First-principles data

Compound	Symmetry	Case	Theory	Remark	Result
SbB5P6	Cm	-	PBE+D3(BJ)	-	computed bandgap energy 0.00 eV
In3AlN3As	P3m1	-	r2SCAN meta-GGA	-	electronic density of states near the Fermi level (within about 0.2 eV) 0.128 states/eV per atom
SbVS4	P-6m2	on the lattice of SbNbS4	r2SCAN+rVV10	-	electronic density of states near the Fermi level (within about 0.2 eV) 0.450 states/eV per atom; spin polarization P close to the Fermi level 29.00 %; maximum local spin moment 1.348 μ_B
KAgCl2	P-3m1, No. 164	keeping the RbAgCl2 lattice	rSCAN	-	reciprocal of the direction-averaged inverse hole effective mass 1.706 m_0
wurtzite BN	-	-	WC	-	CBM effective mass 0.41 m_0
ordered Cd0.5Zn0.5O	Pmn21, No. 31	-	GGA-PBE	-	ρ 6.014 g/cm^3; average nearest-neighbour interatomic distance 2.051 Å; lattice parameter along the a axis 3.442 Å; b 6.170 Å; c-axis length 5.455 Å; avg. NN distance at the O site (4 neighbors) 2.122 Å
PbBi2ZrO6	R3, No. 146	R3 chemical order, 40% hetero-pairs	DFT-LDA	-	lattice parameter along the a axis 6.027 Å; c-axis length 14.23 Å; ρ 9.042 g/cm^3; average nearest-neighbour interatomic distance 2.171 Å
HfSnO4	Cmmm	+0.8% biaxial strain in the (010) plane	GGA-PBEsol	without LO-TO splitting	maximum zone-center phonon frequency (no LO-TO splitting) 748 cm^-1
Zn2TiGeO6	R3	-	rigid-ion Morse (force field)	-	G_VRH 113.7 GPa; E_VRH 290.7 GPa; elastic stiffness constant C11 385.8 GPa; elastic stiffness constant C12 143.5 GPa; elastic stiffness constant C13 131.4 GPa; elastic stiffness constant C33 385.3 GPa
AuSbS2	C2/c, No. 15	-	r2SCAN meta-GGA	-	reciprocal of the direction-averaged inverse hole effective mass 1.311 m_0
InAlPSb	R3m, No. 160	-2% (0001) biaxial strain	CHGNet 0.3.0 (machine-learned potential)	doubtful: it relaxed to a cell whose proportions differ from the given one's by over 8%	elastic strain energy 3.011 meV per atom; avg. in-plane stress (+ = tension) -0.697 GPa
ordered Mg0.5Cd0.5S	R3m, No. 160	+1% (0001) biaxial strain	HSE06@PBE	-	computed direct band gap 2.876 eV